crystal; symmetry; case; functional; remark; result
the gas-phase ion-pair formation e⁻ + WO(OMe) → W(OMe)⁺ + O⁻ + e⁻; -; -; ωB97M-V//ωB97X-D3(BJ); not checked against measurements; thermochemical threshold energy at 0 K 13.19 eV
gaseous AlMe2(Me-amd)⁻; -; doublet, anion of: (N,N'-dimethylacetamidinato)dimethylaluminium; ωB97X-D3(BJ); the ion is at best metastable; "Hirshfeld charge on the Al atom 0.47 e; Hirshfeld charge on each methyl ligand -0.32 e; Hirshfeld charge on the N,N'-dimethylacetamidinato ligand -0.83 e; Hirshfeld spin population on the Al atom 0.05; Hirshfeld spin population on each methyl ligand 0; Hirshfeld spin population on the N,N'-dimethylacetamidinato ligand 0.93"
diffusion of the Co self-interstitial along the coincidence interface of Si-terminated CoSi2(111) with Si-terminated 3C-SiC(111); -; matched at 9:13 surface cells, rotated by 13.9°, SiC strained by 1.5% and 1.5%; RPBE; "the same calculation in r2SCAN missed its lab check; an idealized interface; not relaxed in its magnetic state"; segregation energy from the same defect in bulk CoSi2 (negative if bound) 0.11 eV
bare α-Al2O3(0001); -; "surface O atom (bonded to 3 Al, and to Mo of the adsorbate; 0.2 Å below the adsorbate-free surface's top heavy atom) beside the adsorbed product of the step MoF6 → MoF5* + F*, coverage 0.73 per nm²"; HSE06 ΔSCF on r2SCAN+rVV10 geometries; "its lab check passed, but had no case like this; the product may have lower forms; less sure, as electrons probably drifted into a level that the hole pulls down"; "core-level O 1s binding energy (from the vacuum level of the adsorbate-free surface, calibrated to one measured line) 536.87 eV; core-level O 1s binding-energy shift (relative to the substrate's own line) 1.64 eV"
β-Ga2O3; -; C dopant on a Ga site (C_Ga), tetrahedral Ga site, +1 charge state, off-center C, free-carrier scattering neglected, defect concentration 1 × 10²⁰ cm⁻³, directionally averaged; PBEsol (partly with r2SCAN force constants) + T-matrix and Boltzmann transport; "the same calculation in r2SCAN missed its lab check on dopants that give free carriers; the defect's scattering is probably a little low; probably a little high, from the phonon mesh"; "reduction of the lattice thermal conductivity at 300 K 18 %; added thermal resistivity at 300 K 13 m K/kW"
added chlorine atom in amorphous MoN; -; averaged over structural models, ZPE neglected; PBEsol on rescaled r2SCAN geometries; "not checked against measurements; leaves out a cell with no converged saddle; for H in metallic glasses such barriers are mostly above the measured ones; a learned potential made the glass"; activation energy of permeation (per atom, from Cl2 gas) 2.79 eV
reaction SnH2I2(g) → SnHI2(g) + H(g); -; -; B2GP-PLYP-D3(BJ)//ωB97X-D3(BJ); not checked against measurements; bond dissociation energy at 0 K 2.79 eV
cation-codoped polar orthorhombic ZrO2 containing Sc (6.25% of cation sites) and Ta (6.25% of cation sites); -; σ = 0, Zr28Sc2Ta2O64 SQS (one configuration), monodomain, direction 1 = longest axis, direction 3 = +P defined from the fluorite structure; GGA-PBEsol; not checked against measurements; "elastic constant C11 358 GPa; elastic constant C22 373 GPa; elastic constant C33 363 GPa; elastic constant C23 124 GPa; elastic constant C13 108 GPa; elastic constant C12 142 GPa"
amorphous HfO2 with 6.7 OH per 100 Å² of surface; -; "reaction SiMe3(OMe) → SiMe3* + OMe* (with further changes of bonds; SiMe3(OMe) = methoxytrimethylsilane), 1.19 nm² supercell, gas pressure 10 Pa"; transition-state theory on optB88-vdW//r2SCAN+rVV10; "r2SCAN+rVV10 missed its lab check on sticking probabilities; a lower path may exist; one patch of a glass that a learned potential made; other bonds change too; the product can fall back, so it assumes a further step that takes 1 s; with estimated vibrations"; "log10 of the net rate per site in s⁻¹, ignoring competing reactions (150 °C) -5.6; log10 of the net rate per site in s⁻¹, ignoring competing reactions (250 °C) -5.0; log10 of the net rate per site in s⁻¹, ignoring competing reactions (350 °C) -5.2; log10 of the net rate per site in s⁻¹, ignoring competing reactions (450 °C) -6.6"
isolated neutral Ca–Co atom pair; -; lowest state found, E(AB) − E(A) − E(B); scalar-relativistic ωB97M-V; not checked against measurements; "interaction energy (1.8 Å apart) 1.445 eV; interaction energy (2 Å apart) 0.791 eV"
NbSi2; P6222, #180; interstitial N atom (N_i); r²SCAN; not checked against measurements; "formation energy relative to that of N's most stable site (extreme Nb-rich limit, where a native defect costs no energy) 0.00 eV; formation energy relative to that of N's most stable site (extreme Si-rich limit, where a native defect costs no energy) 0.80 eV; formation energy relative to that of N's most stable site (chemical potentials midway between their two extremes) 0.00 eV"
surface reaction SiClF2_ads → SiClF_ads + F_ads on NiSi(111), Ni/Si termination; -; -; RPBE//rev-vdW-DF2; -; activation barrier from the adsorbed reactant 0.85 eV
TiN; Fm-3m, #225; free-standing 0.75 nm diameter [110] nanowire, Ti7N7 per period, 14 atoms in total; r²SCAN; magnetic here, unlike the bulk, perhaps spuriously; "largest atomic magnetic moment 0.65 μB; lowest atomic magnetic moment (negative if opposed to the largest) -0.04 μB; net sum of the atomic magnetic moments (per 14-atom cell) 1.61 μB"
gas-phase dissociation Al(MeCp)Me⁺ → AlMe + MeCp⁺; -; -; ωB97M-V//ωB97X-D3(BJ); "not checked against measurements; a ground state's spin is unsure"; dissociation energy at 0 K 5.03 eV
the aqueous cleavage of the Ti-O bond of Ti(OH)3-OSi(OH)3 (a cluster model of a silicate of Ti) by acid hydrolysis with H3O⁺; -; 3 further explicit waters, etchant at 1 mol/L, hydrolysis; LC-ωPBE-D3(BJ)/SMD//B3LYP-D4; "this method missed its lab check; the change with temperature is unreliable; the metal has fewer neighbors than in many solids, so may react far more easily than its film; the metal may hold too few waters; ωB97M-V's barriers on metals are below measured ones; forms with a further bridge, which can be much lower, were left out"; "log10 of the Eyring rate per bond in s⁻¹ (80 °C, 1 mol/L of etchant) 5.4; log10 of the Eyring rate per bond in s⁻¹ (160 °C, 1 mol/L of etchant) 4.7"
La3HfSb5; P63/mcm, #193; r2SCAN-relaxed structure; LAK + Boltzmann transport with a constant relaxation time; "the same calculation in r2SCAN missed its lab check on Hall coefficients for a constant mean free path; without dispersion, so weakly bound layers or chains may lie too far apart; may not be converged; so anisotropic that a polycrystal's value can lie far from the mean"; "ordinary weak-field Hall coefficient at 295 K (negative if electron-like) (field along a) 10.2 ×10⁻¹⁰ m³/C; ordinary weak-field Hall coefficient at 295 K (negative if electron-like) (field along c) 4.13 ×10⁻¹⁰ m³/C; ordinary weak-field Hall coefficient at 295 K (negative if electron-like) (averaged over directions) 8.18 ×10⁻¹⁰ m³/C"
diamond cubic Si; Fd-3m; As on Si's site, charge +1, no free-carrier scattering, 1e20 defects/cm³; PBEsol (partly with r2SCAN force constants) + T-matrix and Boltzmann transport; the same calculation in r2SCAN missed its lab check on dopants that give free carriers; "lattice thermal conductivity at 300 K (free paths limited by boundaries to 20 nm) 12.7 W/(m K); lattice thermal conductivity at 300 K (free paths limited by boundaries to 100 nm) 25.3 W/(m K); lattice thermal conductivity at 300 K (free paths limited by boundaries to 1000 nm) 43.2 W/(m K)"
clean Ru(0001); -; "H2O adsorbed on a full inhibitor layer of bis(dimethylamino)dimethylsilane (bound by SiMe2(NMe2)2 → SiC6H17N2* + ½ H2; 1.9 per nm²), lateral cell area: 1.57 nm²"; RPBE//r2SCAN+rVV10; "r2SCAN+rVV10 missed its lab check on layers' densities and losses; the reference surface relaxed to a lower form"; molecular adsorption energy (negative if bound) 0.24 eV
amorphous In-Ga-Zn oxide (In:Ga:Zn = 3:1:2); -; "In atom (neighbours O at 2.08, 2.09, 2.09, 2.19 and 2.26 Å; nearest metal In at 3.14 Å; 4.9 Å from the defect) at an O vacancy (charge +1; the missing O was bonded to 2 In and 1 Ga; nearest metals Ga at 1.7 Å, In at 2.1 Å, In at 2.4 Å, Ga at 3.4 Å and Zn at 3.5 Å)"; HSE06 on r2SCAN geometries; "a learned potential made the glass; this form is never the stable one in HSE06"; "net s spin on the atom (in its PAW sphere) 0.005 electrons; net p spin on the atom (in its PAW sphere) 0.004 electrons; net d spin on the atom (in its PAW sphere) 0.001 electrons"
glassy InGaZnO4; -; "In atom (with a share of the trapped electrons; neighbours O at 2.10, 2.10, 2.20, 2.29 and 2.42 Å; nearest metal Ga at 3.16 Å; 2.12 Å from the defect) at an O vacancy (charge 0; the missing O was bonded to 1 In, 1 Ga and 1 Zn; nearest metals Ga at 1.8 Å, In at 2.1 Å, Zn at 2.4 Å, Ga at 2.8 Å and Ga at 3.2 Å)"; LAK on r2SCAN geometries; "such values missed their lab check, which had only other elements; a learned potential made the glass; it may ionize in a larger cell; the sign means little, as η is near 1"; "quadrupole coupling C_Q of ¹¹⁵In -245 MHz; field-gradient asymmetry η 0.93"
transition state in the aqueous oxidation of the Ge-Si bond of Ge(SiH3)(OH)2-SiH3 (a cluster model of SiGe) by Cl2; -; "3 further explicit waters, etchant at 1 mol/L, one-step oxidation; at this point: Ge-Cl forms, Si-Cl forms, Ge-Si breaks and Cl-Cl breaks"; ωB97M-V/SMD//B3LYP-D4; -; "Ge-Si Wiberg bond order (bond to the leaving group) 0.69; intrinsic atomic orbital charge on the central Ge 0.91 e; intrinsic atomic orbital charge on the leaving Si 0.39 e; Ge-Cl Wiberg bond order (forming bond) 0.14"
Nd-doped layered hexagonal AlN (16.7% of cation sites, layers held flat); -; zero external stress, random alloy modelled by one Al40Nd8N48 SQS; r2SCAN+rVV10; -; "effective coordination number of Al 4.0; mean bond length of Al 1.941 Å; effective coordination number of Nd 4.8; mean bond length of Nd 2.319 Å; effective coordination number of N 3.6; mean bond length of N 1.952 Å"
gaseous TaO(OH)3; -; name: trihydroxooxotantalum; binary-encounter-Bethe (BEB) theory on Hartree-Fock orbitals with an ωB97M-V threshold; "not checked against measurements; Hartree-Fock's electronic state may differ from DFT's"; "peak total electron-impact ionization cross section 10.3 Å²; electron energy at the peak of the ionization cross section 96 eV"
YPdIn; P-62m, #189; r2SCAN-relaxed structure; r2SCAN+SOC; -; "ballistic conductance per area (across the (0001) plane) 0.568 ×10¹⁵ S/m²; ballistic conductance per area (across the (10-10) plane) 0.317 ×10¹⁵ S/m²; ballistic conductance per area (across the (11-20) plane) 0.320 ×10¹⁵ S/m²; ballistic conductance per area (across the (10-11) plane) 0.558 ×10¹⁵ S/m²"